## β1-NiZn (space group P4/mmm)
r2SCAN meta-GGA results
single-axis rms displacement u_rms (Ni, 0 K): 0.042 angstrom
single-axis rms displacement u_rms (Zn, 0 K): 0.040 angstrom

## monoclinic CaNb2O3(PO4)2 (space group C2/c)
r2SCAN meta-GGA results
remark: without LO-TO splitting
top zone-centre optical mode: 1179 cm^-1